First-principles data

## O-site vacancy in amorphous quaternary In–Ga–Zn–O, In:Ga:Zn = 1:3:6, N = 154 atoms, sample 6
HSE06 + transition-state theory with r²SCAN prefactors results
remark: a learned potential made the glass; not checked against measurements; corrected for the glass's own relaxation
activation energy of the defect's diffusivity (charge +2, 100 to 400 °C): 1.30 eV
log10 of the diffusivity's Arrhenius prefactor in cm²/s (charge +2, 100 to 400 °C): -3.5

## oxygen vacancy in amorphous In–Zn–O (In:Zn = 1:5), N = 150 atoms, sample 6
r²SCAN + transition-state theory results
remark: a learned potential made the glass; not checked against measurements
activation energy of the defect's diffusivity (charge +2, 100 to 400 °C): 1.00 eV
log10 of the diffusivity's Arrhenius prefactor in cm²/s (charge +2, 100 to 400 °C): -2.0